Calculated properties

At the DFT-HSE06 level, the point defect Hf_Si in β-silicon nitride (charge -1, spin 1/2, about Cs symmetry, nucleus: N with 2 Si at 1.65 to 1.68 Å and 1 Hf at 2.00 Å, 2.0 Å from the atom with the most spin, mean of 2 alike) shows a smallest-magnitude principal value of the ¹⁴N hyperfine tensor of 4.54 MHz, an intermediate-magnitude principal value of the ¹⁴N hyperfine tensor of 5.00 MHz, a principal ¹⁴N hyperfine coupling constant of largest magnitude of 8.45 MHz and a part of the ¹⁴N hyperfine constant a_iso due to core-electron spin polarization of -0.30 MHz.